[r²SCAN+rVV10] triclinic KNaPbPt2Ir4B7N7Te12 in P1, no. 1: net moment = 0.00 μB/atom
[DFT-r2SCAN] hexagonal Zr5Si3O in P63/mcm, no. 193: energy of formation = -1.39 eV/atom